First-principles data

Within r²SCAN+rVV10, one Nb atom on a free-standing pristine WS2 monolayer with the trigonal prismatic 1H structure (at the saddle point for penetration through the sheet) is found to have a deformation energy of the sheet of 8.69 eV.
one Pt atom on a free-standing pristine NbS2 monolayer with the trigonal prismatic 1H structure (at the saddle point for penetration through the sheet) was studied in rev-vdW-DF2, where its deformation energy of the sheet equals 4.42 eV.
single Nb atom on freestanding 1H-MoS2 monolayer with two adjacent S vacancies in the top S layer (at the saddle point for penetration through the sheet) was studied in r²SCAN+rVV10, where its deformation energy of the sheet equals 2.38 eV.
Within r²SCAN+rVV10, one Re atom on free-standing monolayer h-BN with a single N vacancy (at the transition state for passing through) is found to have a deformation energy of the sheet of 5.67 eV.
Within r²SCAN+rVV10, one Sr atom on free-standing graphene with a four-atom hole (one C and its three neighbours) whose 6 rim atoms each carry one H (at the transition state for passing through) is found to have a deformation energy of the sheet of 1.21 eV.
Within r²SCAN+rVV10, one Zn atom on a substrate-free 1T-HfS2 single layer with an isolated S vacancy in the upper atomic plane of S (at the saddle point for penetration through the sheet) is found to have a deformation energy of the sheet of 0.92 eV.
Ti adatom on free-standing N-doped monovacancy graphene, with the 3 atoms around the C vacancy replaced by N (at the saddle point for penetration through the sheet) was studied in r²SCAN+rVV10, where its deformation energy of the sheet equals 2.72 eV.
Within r²SCAN+rVV10, single Pt atom on freestanding 1H-WSe2 monolayer with two adjacent Se vacancies in the top Se layer (at the saddle point for penetration through the sheet) (remark: the path crosses beside the opening) is found to have a deformation energy of the sheet of 4.51 eV.
Within r²SCAN+rVV10, one Bi atom on suspended monolayer 1H-MoS2 where the two S atoms of one column are both exchanged for O (at the saddle point for penetration through the sheet) is found to have a deformation energy of the sheet of 8.61 eV.
one Y atom on a free-standing trigonal-prismatic (1H) MoS2 monolayer missing one S atom from its upper face (at the saddle point for penetration through the sheet) was studied in r²SCAN+rVV10, where its deformation energy of the sheet equals 7.32 eV.
Within r²SCAN+rVV10, one Zn atom on defect-free freestanding single-layer GaS (at the saddle point for penetration through the sheet) is found to have a deformation energy of the sheet of 2.74 eV.
one Sn atom on free-standing pristine monolayer 1T-HfS2 (at the transition state for passing through) was studied in r²SCAN+rVV10, where its deformation energy of the sheet equals 5.00 eV.
Within r²SCAN+rVV10, one Cu atom on free-standing graphene with a four-atom vacancy (one C plus its three nearest neighbours removed) whose 6 rim atoms each carry one H (at the saddle point for penetration through the sheet) is found to have a deformation energy of the sheet of 0.89 eV.
Within r²SCAN+rVV10, one Rh atom on free-standing monolayer GaSe with one Se vacancy in the upper face (at the transition state for passing through) is found to have a deformation energy of the sheet of 2.28 eV.
Within r²SCAN+rVV10, one Rh atom on free-standing pristine monolayer h-BN (at the transition state for passing through) is found to have a deformation energy of the sheet of 11.17 eV.
Within r²SCAN+rVV10, lone silver atom on a free-standing one-layer h-BN membrane with a 21.8° pentagon/heptagon tilt grain boundary of the B-B bonded type (at the saddle point for penetration through the sheet) is found to have a deformation energy of the sheet of 9.17 eV.
one K atom on a free-standing trigonal-prismatic (1H) WSe2 monolayer missing one Se atom from its upper face (at the saddle point for penetration through the sheet) was studied in r²SCAN+rVV10, where its deformation energy of the sheet equals 6.33 eV.
Within r²SCAN+rVV10, Ti adatom on freestanding h-BN (monolayer) with a Stone-Wales bond-rotation defect (at the saddle point for penetration through the sheet) (remark: the atom heals the defect) is found to have a deformation energy of the sheet of 0.53 eV.
Within r²SCAN+rVV10, one Mn atom on a substrate-free 1T-SnS2 single layer with an isolated S vacancy in the upper atomic plane of S (at the saddle point for penetration through the sheet) is found to have a deformation energy of the sheet of 5.42 eV.
Within rev-vdW-DF2, single Ni atom on unsupported 1H-phase TaS2 monolayer with one Ta atom removed (at the saddle point for penetration through the sheet) is found to have a deformation energy of the sheet of 0.67 eV.
one Pt atom on free-standing monolayer InSe with one Se vacancy in the upper face (at the transition state for passing through) was studied in r²SCAN+rVV10, where its deformation energy of the sheet equals 1.01 eV.
Within r²SCAN+rVV10, lone Zr atom on a substrate-free pristine hexagonal bilayer SiO2 membrane (at the saddle point for penetration through the sheet) is found to have a deformation energy of the sheet of 0.71 eV.
Within rev-vdW-DF2, one Y atom on free-standing monolayer 1H-NbS2 with one S vacancy in the upper face (at the transition state for passing through) is found to have a deformation energy of the sheet of 4.87 eV.
one Li atom on a free-standing pristine WSe2 monolayer with the trigonal prismatic 1H structure (at the saddle point for penetration through the sheet) was studied in r²SCAN+rVV10, where its deformation energy of the sheet equals 2.33 eV.
Within rev-vdW-DF2, one Cu atom on free-standing monolayer 1H-TaS2 with one Ta vacancy (at the transition state for passing through) is found to have a deformation energy of the sheet of 0.30 eV.
Within rev-vdW-DF2, one Ti atom on free-standing monolayer 1H-TaS2 with two S vacancies, one in each face and as close as they can be (at the transition state for passing through) is found to have a deformation energy of the sheet of 2.14 eV.
Within rev-vdW-DF2, one Rh atom on free-standing pristine monolayer 1H-NbS2 (at the transition state for passing through) is found to have a deformation energy of the sheet of 3.65 eV.
Within r²SCAN+rVV10, one Au atom on a free-standing trigonal-prismatic (1H) MoSe2 monolayer missing one Se atom from its upper face (at the saddle point for penetration through the sheet) is found to have a deformation energy of the sheet of 5.41 eV.
Within r²SCAN+rVV10, Na (single atom) / free-standing 1L h-BN with one V_B (at the saddle point for penetration through the sheet) is found to have a deformation energy of the sheet of 1.16 eV.
Within rev-vdW-DF2, one Fe atom on a free-standing trigonal-prismatic (1H) TaS2 monolayer missing one S atom from its upper face (at the saddle point for penetration through the sheet) is found to have a deformation energy of the sheet of 1.80 eV.
Within r²SCAN+rVV10, single Cs atom on freestanding pristine monolayer 1T-ZrS2 (at the saddle point for penetration through the sheet) is found to have a deformation energy of the sheet of 5.54 eV.
Within r²SCAN+rVV10, one He atom on free-standing monolayer 1H-WS2 with two S vacancies, one in each face and as close as they can be (at the transition state for permeation) (remark: bonds of the sheet break open) is found to have a sheet deformation energy of 1.66 eV and a net spin magnetic moment μs of 0.00 Bohr magnetons.